## alpha-Al2O3 (space group R-3c), Zn on Al's site next to interstitial Cu, charge 0, atom: Al with 6 O at 1.78 to 2.17 Å and 1 Cu at 2.17 Å, 2.2 Å from the defect
DFT-r2SCAN results
net Bader charge on Al in the ground state: 2.48 e
Bader charge difference Δq of Al (defective minus pristine crystal): -0.04 e

## adsorbate-free Al(111), surface Al atom (bonded to 9 Al, and to Zr of the adsorbate; 0.1 Å above the adsorbate-free surface's top heavy atom; one of 2 alike) beside intact adsorbed Zr(NMe2)4, adsorbed at an areal density of 0.91/nm²
r²SCAN on r²SCAN+rVV10 geometries results
Al Bader charge (ground state): -0.23 e
Bader charge on Al in the core-hole state, including the charge of the hole: -1.58 e

## aluminum nitride AlN, Ca–O complex (Ca_Al–O_N), defect charge of 0
DFT-r2SCAN results
2-atom average of the Al net atomic charge (Bader) at 2.3 Å from the defect center: 2.41 e
atoms-in-molecules (AIM) charge of one aluminum atom 2.4 Å from the defect's center: 2.41 e
Bader charge on a single N atom at 2.8 Å from the defect centre, the lower of 2 distinct values there: -2.40 e
3-atom average QTAIM charge for the higher-valued of 2 kinds of N site 2.8 Å from the defect centre: -2.31 e
2-atom average of the N net atomic charge (Bader) at 3.2 Å from the defect center: -2.40 e
atoms-in-molecules (AIM) charge of one aluminum atom 3.3 Å from the defect's center: 2.40 e